DFT results

Sc2ZrSiO7 (Cm)
functional: DFT-PBE
formation enthalpy: -3.27 eV atom⁻¹

intermetallic LaSn₂ (Cmmm)
functional: MS2
remark: doubtful: it includes the strain energy of another functional's geometry
formation enthalpy: -0.78 eV atom⁻¹